Ga2AlN3 (No. 119) by r²SCAN => stiffness matrix element C13 156.1 GPa, stiffness matrix element C33 288.8 GPa, stiffness matrix element C44 170.3 GPa, Poisson's ratio (Voigt–Reuss–Hill average) 0.254, estimated Vickers hardness (empirical correlation) 17.86 GPa, polycrystalline longitudinal elastic wave velocity vl 8.295 km s⁻¹
In2AlP3 (I-4m2) by PBE+D3(BJ) => stiffness matrix element C13 56.78 GPa, stiffness matrix element C33 101.6 GPa, stiffness matrix element C44 46.73 GPa
InAl4P5 (No. 160) by GGA-PBE => stiffness matrix element C13 40.11 GPa, stiffness matrix element C33 153.9 GPa, stiffness matrix element C44 37.79 GPa, Poisson's ratio (Voigt–Reuss–Hill average) 0.265, estimated Vickers hardness (empirical correlation) 6.507 GPa, polycrystalline longitudinal elastic wave velocity vl 6.861 km s⁻¹
Ge3Si3N8 (No. 166) by GGA-PBEsol => stiffness matrix element C13 85.32 GPa, stiffness matrix element C33 638.6 GPa, stiffness matrix element C44 180.6 GPa, Poisson's ratio (Voigt–Reuss–Hill average) 0.194, estimated Vickers hardness (empirical correlation) 31.01 GPa, polycrystalline longitudinal elastic wave velocity vl 10.00 km s⁻¹
PbZnTe2 (R-3m) by GGA-PBEsol => stiffness matrix element C13 40.83 GPa, stiffness matrix element C33 82.71 GPa, stiffness matrix element C44 30.12 GPa
Rb2InScSe4 (No. 121) by GGA-PBEsol => stiffness matrix element C13 10.33 GPa, stiffness matrix element C33 70.83 GPa, stiffness matrix element C44 10.57 GPa
InSc4N5 (No. 87) by r²SCAN+D3(BJ)-ATM => stiffness matrix element C13 124.6 GPa, stiffness matrix element C33 386.1 GPa, stiffness matrix element C44 165.9 GPa
VNbN2 (No. 164) by LDA => stiffness matrix element C13 201.2 GPa, stiffness matrix element C33 845.8 GPa, stiffness matrix element C44 297.0 GPa, Poisson's ratio (Voigt–Reuss–Hill average) 0.247, polycrystalline longitudinal elastic wave velocity vl 9.230 km s⁻¹, shear sound speed (polycrystalline) 5.352 km s⁻¹
YAlN2 (No. 123) by SCAN => stiffness matrix element C13 104.9 GPa, stiffness matrix element C33 354.7 GPa, stiffness matrix element C44 157.8 GPa
TiTaRu2 (P4/mmm) by GGA-PBE => stiffness matrix element C13 208.4 GPa, stiffness matrix element C33 291.9 GPa, stiffness matrix element C44 88.00 GPa, intraband plasma frequency ωp (isotropic average) 4.545 eV, ħω_p,ab 4.465 eV, Drude plasma energy ħω_p along the c axis 4.701 eV
InAlSb2 (No. 156) by GGA-PBEsol => stiffness matrix element C13 24.81 GPa, stiffness matrix element C33 98.25 GPa, stiffness matrix element C44 19.18 GPa, Poisson's ratio (Voigt–Reuss–Hill average) 0.285, estimated Vickers hardness (empirical correlation) 3.623 GPa, polycrystalline longitudinal elastic wave velocity vl 3.984 km s⁻¹
Al3Sb2Bi (No. 119) by optB88-vdW => stiffness matrix element C13 33.59 GPa, stiffness matrix element C33 69.42 GPa, stiffness matrix element C44 34.07 GPa
AlNbC2 (P63mc) by GGA-PBE => stiffness matrix element C13 100.9 GPa, stiffness matrix element C33 252.2 GPa, stiffness matrix element C44 52.76 GPa, Poisson's ratio (Voigt–Reuss–Hill average) 0.323, polycrystalline longitudinal elastic wave velocity vl 7.396 km s⁻¹, shear sound speed (polycrystalline) 3.785 km s⁻¹
Cd2BeSSe2 (No. 119) by r²SCAN => stiffness matrix element C13 53.15 GPa, stiffness matrix element C33 94.40 GPa, stiffness matrix element C44 29.26 GPa, Poisson's ratio (Voigt–Reuss–Hill average) 0.333, polycrystalline longitudinal elastic wave velocity vl 4.311 km s⁻¹, shear sound speed (polycrystalline) 2.155 km s⁻¹
TaNbC2 (No. 123) by GGA-PBEsol => stiffness matrix element C13 132.1 GPa, stiffness matrix element C33 740.3 GPa, stiffness matrix element C44 178.0 GPa, Poisson's ratio (Voigt–Reuss–Hill average) 0.223, polycrystalline longitudinal elastic wave velocity vl 7.514 km s⁻¹, shear sound speed (polycrystalline) 4.487 km s⁻¹
Al2CS (R3m) by GGA-PBEsol => stiffness matrix element C13 35.60 GPa, stiffness matrix element C33 169.1 GPa, stiffness matrix element C44 42.71 GPa